rhombohedral ordered In₀.₄Al₀.₆As₀.₄Sb₀.₆ (R3m, rhombohedral) by DFT (r2SCAN) -> reciprocal of the direction-averaged inverse hole effective mass 0.151 m_e
trigonal ordered TiS₀.₅Se₀.₅Te (P3m1, trigonal) by DFT (LDA) -> electronic DOS in a window of about ±0.2 eV centered on the Fermi energy 0.427 states/eV per atom
GaAs, uniaxially strained by +3.6% along [111], zero transverse strain by DFT (r2SCAN) -> lowest zone-center optical phonon frequency (negative if imaginary) 245.2 cm^-1
cubic Sc₂AgSn (Fm3̄m, cubic) by DFT (r2SCAN) -> density 6.207 g/cc, average nearest-neighbor distance ⟨dNN⟩ 3.018 Å, lattice parameter along the a axis 6.971 Å, mean Sc-site bond distance (CN = 8) 3.018 Å
MgYAg2 (Fm-3m) by vdW-DF-cx -> volume per atom 20.7 Å3/atom
KYLuF7 (Amm2) by hybrid DFT (HSE06) (remark: doubtful: it includes the strain energy of another functional's geometry) -> mixing enthalpy with respect to Cmmm KY₂F₇ and Cmmm KLu₂F₇ 0.668 meV atom⁻¹
trigonal HfMoSe₂Te₂ (P3m1, trigonal) by rVV10 -> electronic DOS in a window of about ±0.2 eV centered on the Fermi energy 0.381 states/eV per atom, G_VRH 21.20 GPa, E_Hill 52.80 GPa, C11 87.10 GPa, C12 17.14 GPa, C13 18.74 GPa
orthorhombic TiV₃C₄ (Pmm2, orthorhombic) by GFN1-xTB (tight binding) -> volume per atom 10.9 Å3/atom